DFT results

Compound  Symmetry  System  Functional  Remark  Result
Ba₃Ti₂O₇  Imm2  -  rigid-ion Morse (force field)  doubtful; without LO-TO splitting  highest phonon wavenumber at q = 0 (without LO–TO splitting) 696 cm-1
Co₂PdSi₂  P4/mbm  -  MACE-MPA-0 (machine-learned potential)  -  G_Hill 67.82 GPa; polycrystalline Young's modulus (Hill) 182.5 GPa; second-order elastic constant C11 285.6 GPa; second-order elastic constant C12 172.9 GPa; second-order elastic constant C13 134.3 GPa; second-order elastic constant C33 321.5 GPa
manganese aluminum  Pm-3m  under uniaxial strain of -0.75% in the [111] direction  CHGNet 0.3.0 (machine-learned potential)  -  mean atomic volume 12.9 Å^3/atom
CsVCl6  F-43m  -  HSE06  -  Hill-averaged Poisson ratio 0.374; aggregate compressional wave velocity V_P 1.641 km s⁻¹; isotropic aggregate V_S 0.736 km s⁻¹; θ_D from the mean sound velocity 75.20 K
Pd8SeS  P-4  +0.8% uniaxial strain along [100]  SevenNet-l3i5 (machine-learned potential)  -  energy relative to the unstrained structure 0.312 meV/atom; σ (uniaxial, tension positive) 0.790 GPa
Y₃Co₇Au₂  R-3m  -  r2SCAN  -  formation energy -0.20 eV/atom
Ca3SeTe2  P-3m1  -  LDA  -  electron effective mass m* 0.37 mₑ
ZrCrNi₄Te₆  Pm  same cell size and shape as ZrTiNi₄Te₆  PBEsol+DMFT  -  largest persistent d-electron local moment in the paramagnet 2.912 μ_B; largest unscreened (instantaneous) d-shell local moment 3.351 μ_B
CuCoP2O7  C2  at 4 GPa  PBEsol  doubtful  magnetic moment per atom 0.36 μ_B/atom
Zn7S5Se2  C2/m  -  PBEsol  -  mass density 5.548 g/cm³; mean nearest-neighbour (NN) spacing 2.465 Å; lattice parameter along the a axis 15.72 Å; b-axis length 3.590 Å; c 8.876 Å; conventional unit-cell parameter β 112.0 deg
ordered Ba₀.₅Sr₀.₅Sc₂O₄  P-31m  -  SevenNet-l3i5 (machine-learned potential)  -  G_Hill 21.41 GPa; polycrystalline Young's modulus (Hill) 58.48 GPa; second-order elastic constant C11 111.4 GPa; second-order elastic constant C12 86.53 GPa; second-order elastic constant C13 42.98 GPa; second-order elastic constant C33 98.13 GPa
ordered PbS₀.₂₅Se₀.₅Te₀.₂₅  Cccm  -  r2SCAN  -  strong-absorption edge at α = 10 × 10⁴ cm⁻¹ 1.692 eV; 589 nm reflectivity 53.44 %; 589 nm refractive index 5.805; 193 nm refractive index 0.900; k at 193 nm 1.340